DFT results

With rVV10, we obtain for tungstenite (WS2) [P6_3/mmc] (-0.75% uniaxial strain along [11-20]) a lowest optical phonon at the zone centre (negative if imaginary) of 25.41 cm⁻¹. Calculations on trigonal GaBNAs [P3m1] with PW91 yield a density of states within about 0.2 eV of the Fermi level of 0.206 states/eV per atom. Calculations on tetragonal Ba2LaCu2VO8 [P4/mmm] with PBE (remark: doubtful) yield a density of states within about 0.4 eV of the Fermi level of 0.190 states/eV per atom. With PBEsol, we obtain for trigonal Ba3SrTaNbO9 [P3m1] a mean electron effective mass of 0.84 m_e.